Computed values

crystal & space group & case & method & remark & result \\
\hline
monoclinic Ga$_2$O$_3$ & - & Be replacing Ga neighboring the O vacancy (Be$_\text{Ga}$–V$_\text{O}$), in its lowest form at each charge & HSE & not checked against measurements & relaxation volume in charge state +1 with the Fermi level at the valence band maximum -4.8 Å^3; Ω$_{rel}$ for q = +1 with E$_F$ at the conduction-band minimum 2.6 Å^3; dE_f/dε_∥ ((001) biaxial strain, tension positive, charge state +1, E$_F$ = E$_{VBM}$) 166 meV/%; ∂E$_{form}$/∂ε for [100] uniaxial loading with free lateral relaxation, tensile strain positive, charge +1, Fermi energy at the VBM 73 meV/% \\
cubic GaP & - & N replacing P neighboring the Ga vacancy (N$_\text{P}$–V$_\text{Ga}$), in its lowest form at each charge & DD-r²SCAN & not checked against measurements & relaxation volume in charge state -2 with the Fermi level at the valence band maximum -23.0 Å^3; Ω$_{rel}$ for q = -2 with E$_F$ at the conduction-band minimum -17.3 Å^3; lower bound over defect orientations of the formation energy change per unit tensile biaxial strain in the (001) plane, charge -2, Fermi level at VBM 123 meV/%; largest (most positive) strain derivative of the formation energy among defect orientations, (001) biaxial tension, charge state -2, Fermi level at the valence band maximum 162 meV/%; dE_f/dε for uniaxial stress ∥ [110] (ε > 0 in tension, q = -2, E$_F$ = E$_{VBM}$, min. over orientations) 34 meV/%; max. dE_f/dε over orientations (uniaxial stress ∥ [110], tensile ε > 0, q = -2, E$_F$ = E$_{VBM}$) 125 meV/% \\
zinc-blende BN & - & Br at an interstitial site (Br$_\text{i}$), in the lowest form on its migration path & HSE & not checked against measurements & relaxation volume in charge state +1 with the Fermi level at the valence band maximum 23.1 Å^3; Ω$_{rel}$ for q = +1 with E$_F$ at the conduction-band minimum 23.6 Å^3 \\
β-Si$_3$N$_4$ & - & C replacing Si neighboring Ti replacing Si (C$_\text{Si}$–Ti$_\text{Si}$), in its lowest form at each charge & r²SCAN & not checked against measurements & relaxation volume in charge state +1 with the Fermi level at the valence band maximum 2.2 Å^3; Ω$_{rel}$ for q = +1 with E$_F$ at the conduction-band minimum 4.5 Å^3 \\
Nb & Im-3m & Li substitutional (Li$_\text{Nb}$) & r²SCAN & the same calculation in PBEsol missed its lab check & trace of the relaxation volume tensor -2.7 Å^3; formation energy sensitivity to equibiaxial tensile strain in the (110) plane, ∂E$_{form}$/∂ε 14 meV/%; formation energy change per unit tensile strain under [100] uniaxial stress 9 meV/% \\
4H-SiC & - & Mg replacing Si neighboring N replacing C (Mg$_\text{Si}$–N$_\text{C}$), in its lowest form at each charge & HSE & not checked against measurements & relaxation volume ΔV$_{rel}$ of the 0 charge state 4.3 Å^3; dE_f/dε for biaxial strain in the (001) plane, tension positive, q = 0 -119 meV/%; strain derivative of the defect formation energy for uniaxial stress along [100] (tensile strain positive), charge state 0, minimum over defect orientations -80 meV/%; highest slope of formation energy vs. tensile strain among defect orientations, uniaxial stress along [100], charge 0 -1 meV/% \\
monoclinic ZrO$_2$ & P2$_1$/c & Ti replacing Zr neighboring interstitial O (Ti$_\text{Zr}$–O$_\text{i}$), in its lowest form at each charge & r²SCAN & not checked against measurements & relaxation volume in charge state +1 with the Fermi level at the valence band maximum 2.7 Å^3; Ω$_{rel}$ for q = +1 with E$_F$ at the conduction-band minimum 2.8 Å^3 \\
alpha-Al2O3 & R-3c & C on Al's site next to a vacancy of Al, in its lowest form at each charge & DD-r²SCAN & the spin is unsure; not checked against measurements & relaxation volume ΔV$_{rel}$ of the 0 charge state 4.9 Å^3 \\
bromellite (BeO) & - & In at an interstitial site (In$_\text{i}$), in the lowest form on its migration path & r²SCAN & a rival form or path lies close; not checked against measurements & relaxation volume in charge state +1 with the Fermi level at the valence band maximum 26.6 Å^3; Ω$_{rel}$ for q = +1 with E$_F$ at the conduction-band minimum 34.6 Å^3 \\
ferroelectric orthorhombic HfO$_2$ & - & Mg replacing Hf neighboring Ta replacing Hf (Mg$_\text{Hf}$–Ta$_\text{Hf}$), in its lowest form at each charge & DD-r²SCAN & not checked against measurements & relaxation volume in charge state -2 with the Fermi level at the valence band maximum 1.5 Å^3; Ω$_{rel}$ for q = -2 with E$_F$ at the conduction-band minimum -2.1 Å^3 \\
cubic Y$_2$O$_3$ & Ia-3 & Au at an interstitial site (Au$_\text{i}$), in the lowest form on its migration path & HSE & not checked against measurements & relaxation volume in charge state +1 with the Fermi level at the valence band maximum 15.9 Å^3; Ω$_{rel}$ for q = +1 with E$_F$ at the conduction-band minimum 20.5 Å^3 \\
HfZrO$_4$ & Pc & W replacing Hf neighboring Y replacing Hf (W$_\text{Hf}$–Y$_\text{Hf}$), an ordered alloy, in its lowest form at each charge & r²SCAN & not checked against measurements & relaxation volume in charge state +1 with the Fermi level at the valence band maximum 2.7 Å^3; Ω$_{rel}$ for q = +1 with E$_F$ at the conduction-band minimum 4.8 Å^3; dE_f/dε_∥ ((001) biaxial strain, tension positive, charge state +1, E$_F$ = E$_{VBM}$) -62 meV/%; ∂E$_{form}$/∂ε for [100] uniaxial loading with free lateral relaxation, tensile strain positive, charge +1, Fermi energy at the VBM -46 meV/% \\